First-principles data

Compound  Space group  System  Theory  E_surf [J m⁻²]
wurtzite AlN  P63mc  (11-20) surface, 6.3 Å film  PET-OMAD-S (machine-learned potential)  2.34